First-principles data

triclinic HfSnB2O6 [P-1, triclinic] | r2SCAN | shear modulus of elasticity: 39 GPa | Young's modulus: 97 GPa
tetragonal Zn2Pt2K [I4/mmm, tetragonal] | r2SCAN | shear modulus of elasticity: 27 GPa | Young's modulus: 73 GPa
orthorhombic InSiPS [Cmc21, orthorhombic] | r2SCAN+rVV10 | shear modulus of elasticity: 24 GPa | Young's modulus: 58 GPa
hexagonal ZrZnLa3Se7 [P63, hexagonal] | r2SCAN | shear modulus of elasticity: 23 GPa | Young's modulus: 58 GPa
PdPtSe2 [P42/m] | r2SCAN | shear modulus of elasticity: 32 GPa | Young's modulus: 87 GPa
InAl2Sb3 [Imm2] | r2SCAN+rVV10 | shear modulus of elasticity: 29 GPa | Young's modulus: 73 GPa
tetragonal GaCd2AgTe4 [I-42m, tetragonal] | r2SCAN+rVV10 | shear modulus of elasticity: 15 GPa | Young's modulus: 41 GPa
monoclinic CdCuGe3As5 [Cc, monoclinic] | r2SCAN+rVV10 | shear modulus of elasticity: 37 GPa | Young's modulus: 94 GPa
hexagonal Sr9O7 [P-6m2, hexagonal] | r2SCAN+rVV10 | shear modulus of elasticity: 21 GPa | Young's modulus: 56 GPa
rhombohedral Ru3Ta4 [R-3m, rhombohedral] | PBEsol | shear modulus of elasticity: 97 GPa | Young's modulus: 257 GPa
MgTi2N3 [Immm] | PBEsol | shear modulus of elasticity: 192 GPa | Young's modulus: 458 GPa
cubic ordered Sn0.375Ge0.5Si0.125 [P-43m, cubic] | r2SCAN+rVV10 | shear modulus of elasticity: 41 GPa | Young's modulus: 101 GPa
rhombohedral Ti3HfAlMg3N8 [R-3m, rhombohedral] | PBEsol | shear modulus of elasticity: 167 GPa | Young's modulus: 403 GPa
triclinic sodium bismuth tungstate [P-1, triclinic] | r2SCAN+rVV10 | shear modulus of elasticity: 32 GPa | Young's modulus: 83 GPa
KNaCu6S4 [R-3m] | r2SCAN+rVV10 | shear modulus of elasticity: 14 GPa | Young's modulus: 35 GPa
monoclinic Al2GaCa3KGe3O14 [Cm, monoclinic] | r2SCAN+rVV10 | shear modulus of elasticity: 44 GPa | Young's modulus: 113 GPa